DFT results

At the DFT-HSE06 level, a N substitutional on O (N_O) (3-fold site) in MgRh2BiO6 (space group R3) (substitution level 1/24) (remark: doubtful: the cells may differ in a second way, such as a distortion that only some of them made, so their differences needn't come from the stated change) shows a substitution energy of 2.99 eV.
According to SevenNet-0 (machine-learned potential), Cu substituting for Hf in HfSiO4 (space group I41/amd) (1 in 8) (remark: doubtful) has a substitution energy of 13.02 eV.
According to DFT-PBEsol, a Cd substitutional on In (Cd_In) in Mg5Zn2In (space group Fmmm) (substitution level 1/4) has a substitution energy of 0.03 eV.
At the DFT-HSE06 level, Ag substituting for Ga in rhombohedral LaGaO3 (space group R-3c) (1 in 8) shows a substitution energy of 6.78 eV.
At the DFT-HSE06 level, Ge substituting for Si (4-fold site) in La2Au4GaSi3 (space group P-4m2) (1 in 12) shows a substitution energy of -0.08 eV.
At the DFT-r2SCAN level, a Na substitutional on Sr (Na_Sr) (8-fold site) in Sr3PdP4 (space group Immm) (substitution level 1/12) shows a substitution energy of 1.95 eV.
At the DFT-HSE06 level, a Nb substitutional on Si (Nb_Si) in alpha-Ti3C2Si (substitution level 1/8) shows a substitution energy of 2.25 eV.
At the DFT-PBEsol level, Ru substituting for Si (site 1 of 3) in HP2-SiS2 (space group P21/c) (1 in 12) shows a substitution energy of 2.65 eV.